Formula & Space group & System & Functional & Result \\
\hline
NaLiBe2P2 & #164 & - & MACE-MPA-0 (machine-learned potential) & elastic constant C44 24.25 GPa; Poisson's ratio (Hill average) 0.226; longitudinal speed of sound in a polycrystal 7.596 km/s; transverse speed of sound in a polycrystal 4.519 km/s; elastic Debye temperature 596.8 K \\
KNa4CuO2Se & #123 & -3% [001] uniaxial strain & N12 & lowest optical phonon at the zone centre (negative if imaginary) -126.6 cm⁻¹; mean electronic relative permittivity 3.489; long-wavelength refractive index (mean over directions) 1.868; birefringence (extraordinary less ordinary index) 0.031 \\